When Pnma Ni2Si(101) on Ia-3 Dy2O3(110) is calculated with r2SCAN+rVV10 (remark: this method failed a lab check: work of separation), the work of interfacial separation is 1.60 J/m2.
We ran r2SCAN+rVV10 with HSE06 band edges on Pnnm OsP2(101) on C2/m Ga2O3(100), fit 2 and found that its valence band offset (OsP2 relative to Ga2O3) is 3.08 eV and its conduction band offset (OsP2 relative to Ga2O3) is 0.290 eV.
We ran r2SCAN+rVV10 on a ScSi(111)/Mo(110) junction and found that its work of interfacial separation is 4.08 J/m2, its shortest film–substrate distance is 2.51 Å and its contact potential difference Φ(ScSi) − Φ(Mo) is -0.525 eV.
When a RbNdS2(10-11)/Ga2Te5(101) junction, coincidence cell 2 is calculated with r2SCAN+rVV10, the work of interfacial separation is 0.365 J/m2, the shortest film–substrate distance is 2.29 Å and the potential step due to the interface dipole is -1.60 eV.
When an Ag(100)/hexagonal CdS(10-10) junction is calculated with r2SCAN+rVV10 (remark: this method failed a lab check: work of separation), the work of interfacial separation is 0.961 J/m2.
We ran r2SCAN+rVV10 on a Na(110)/Ho(10-10) junction, coincidence cell 3 and found that its work of interfacial separation is 0.934 J/m2, its shortest film–substrate distance is 3.43 Å and its contact potential difference Φ(Na) − Φ(Ho) is -0.567 eV.
When a KYS2(10-14)/PbS(100) junction is calculated with r2SCAN+rVV10, the work of interfacial separation is 0.889 J/m2, the shortest film–substrate distance is 2.79 Å and the potential step due to the interface dipole is -0.622 eV.
When an AlB2-type YSi2(10-11)/MgAs4(100) junction is calculated with r2SCAN+rVV10 (remark: this method failed a lab check: work of separation), the work of interfacial separation is 0.773 J/m2.
We ran r2SCAN+rVV10 on Cs2GeO2Se [Pbcm] and found that its average volume per atom is 27.0 A^3/atom.
We ran r2SCAN+rVV10 on Pm-3m SrTiO3(110) on Pm-3m LaAlO3(110) and found that its work of interfacial separation is 3.50 J/m2, its shortest film–substrate distance is 1.88 Å and its potential step due to the interface dipole is 0.161 eV.
When the praseodymium indium hydride Pr2InH2 [I4/mmm] is calculated with r2SCAN, the calculated density is 6.50 g cm⁻³, the decomposition energy (negative if stable) is -27 meV/atom and the density of states at the Fermi level is 0.26 per eV per atom.
We ran r2SCAN+rVV10 with HSE06 band edges on Fm-3m GeTe(111) on C2/m AlNbO4(001), fit 2 and found that its valence band offset (GeTe relative to AlNbO4) is 3.88 eV and its conduction band offset (GeTe relative to AlNbO4) is -0.956 eV.
We ran HSE06 with spin–orbit coupling on a ZnO/Mg0.0625Cd0.1875Zn0.75O heterostructure on ZnO(0001) (remark: this method failed a lab check: barrier for holes) and found that its valence band offset (ZnO relative to Mg0.0625Cd0.1875Zn0.75O) is 0.0206 eV.
We ran r2SCAN+rVV10 with HSE06 band edges on Fm-3m Ca(111) on P63/mmc CaIn2P2(0001) (remark: this method failed a lab check: a barrier's change between two metals on one substrate) and found that its φBn is 0.959 eV and its φBp is 0.182 eV.
When a cubic ZnS(110)/GdNbO4(010) junction is calculated with r2SCAN+rVV10, the work of interfacial separation is 0.554 J/m2, the shortest film–substrate distance is 2.06 Å and the potential step due to the interface dipole is 0.756 eV.
We ran HSE06 with spin–orbit coupling on an In0.3125Al0.4375Ga0.25As0.625Sb0.375/Al0.625Ga0.375As0.125Sb0.875 heterostructure on InAs(001) and found that its conduction band offset (Al0.625Ga0.375As0.125Sb0.875 relative to In0.3125Al0.4375Ga0.25As0.625Sb0.375) is 0.627 eV, its valence band offset (In0.3125Al0.4375Ga0.25As0.625Sb0.375 relative to Al0.625Ga0.375As0.125Sb0.875) is -0.163 eV, its theoretical Eg(In0.3125Al0.4375Ga0.25As0.625Sb0.375) is 0.881 eV and its theoretical Eg(Al0.625Ga0.375As0.125Sb0.875) is 1.35 eV.
We ran r2SCAN+rVV10 with HSE06 band edges on P63/mmc C(0001) on P4/nmm SnO(001) (remark: this method failed a lab check: a barrier's change between two metals on one substrate) and found that its φBn is 0.0916 eV and its φBp is 0.151 eV.
We ran r2SCAN with hybrid band edges on a film of a-Mg0.8Si0.2O0.73N0.31 on GaN (remark: a learned potential made the glass) and found that its valence-edge offset (barrier for holes from GaN into Mg0.8Si0.2O0.73N0.31) is 0.0830 eV.
We ran r2SCAN+rVV10 with HSE06 band edges on I4/mmm Pt2Si(112) on Fm-3m K2O(111) (remark: this method failed a lab check: a barrier's change between two metals on one substrate) and found that its φBn is 2.58 eV and its φBp is 0.636 eV.
When I-42d CuBS2(101) on P42/nmc HfO2(100), fit 2 is calculated with r2SCAN+rVV10, the work of interfacial separation is 0.846 J/m2, the shortest film–substrate distance is 1.90 Å and the potential step due to the interface dipole is 0.828 eV.
We ran r2SCAN+rVV10 on an In(110)/Mo5Si3(110) junction and found that its work of interfacial separation is 2.40 J/m2, its shortest film–substrate distance is 2.83 Å and its contact potential difference Φ(In) − Φ(Mo5Si3) is -0.384 eV.
We ran r2SCAN+rVV10 with HSE06 band edges on SrSb2O6(10-12) on a Si(100) substrate and found that its valence band offset (SrSb2O6 relative to Si) is -3.93 eV and its conduction band offset (SrSb2O6 relative to Si) is -0.193 eV.
When a TiSi(001) contact on BaMoO4(101) is calculated with r2SCAN+rVV10 with HSE06 band edges (remark: this method failed a lab check: a barrier's change between two metals on one substrate), the φBn is 0.560 eV and the φBp is 4.97 eV.
When a Ge0.75Si0.25/Ge0.09375Si0.90625 heterostructure on Ge0.09375Si0.90625(001) is calculated with HSE06 with spin–orbit coupling, the conduction band offset (Ge0.09375Si0.90625 relative to Ge0.75Si0.25) is -0.257 eV, the valence band offset (Ge0.75Si0.25 relative to Ge0.09375Si0.90625) is 0.684 eV, the theoretical Eg(Si0.25Ge0.75) is 0.653 eV and the theoretical Eg(Si0.90625Ge0.09375) is 1.08 eV.
We ran r2SCAN+rVV10 on the strontium magnesium antimonide SrMg5Sb4 [P-3m1] and found that its interfacial adhesion work W_adh with Mg(0001) at the r²SCAN+rVV10 level is 0.57 J/m2, its Mg(0001) interface energy σ_int from r2SCAN+rVV10 is 0.67 J/m2 and its wetting ratio Wad/2γ with Mg(0001) (r²SCAN+rVV10) is 0.403.
When P63/mmc MoS2(0001) on F-43m CdSe(111)A is calculated with r2SCAN+rVV10, the work of interfacial separation is 0.200 J/m2, the shortest film–substrate distance is 3.14 Å and the potential step due to the interface dipole is 0.264 eV.
When a RbF(100)/CaS(100) junction is calculated with r2SCAN+rVV10, the work of interfacial separation is 0.644 J/m2, the shortest film–substrate distance is 2.56 Å and the potential step due to the interface dipole is -2.70 eV.
When Sr2NI(0001) on a CuInSe2(101) substrate is calculated with r2SCAN+rVV10 with HSE06 band edges, the valence band offset (Sr2NI relative to CuInSe2) is -0.705 eV and the conduction band offset (Sr2NI relative to CuInSe2) is 1.35 eV.
We ran r2SCAN+rVV10 on a cubic TaN(100)/RbHoS2(10-14) junction and found that its shortest film–substrate distance is 2.31 Å and its potential step due to the interface dipole is 0.539 eV.
We ran r2SCAN+rVV10 on a ZrN(100)/cubic GaN(100) junction (remark: this method failed a lab check: work of separation) and found that its work of interfacial separation is 4.00 J/m2.
When a Ta2Si(112)/Au(111) junction is calculated with r2SCAN+rVV10, the work of interfacial separation is 3.32 J/m2, the shortest film–substrate distance is 2.45 Å and the contact potential difference Φ(Ta2Si) − Φ(Au) is -1.10 eV.
When RbGeI3(110) on a MoSe2(0001) substrate is calculated with r2SCAN+rVV10 with HSE06 band edges, the valence band offset (RbGeI3 relative to MoSe2) is 0.435 eV and the conduction band offset (RbGeI3 relative to MoSe2) is -0.608 eV.